Computed values

## cubic Cu2BeO4 [Fd-3m], start: HSE06
DFT (HSE06) results
band gap of the HSE06 run from which G0W0 starts: 1.74 eV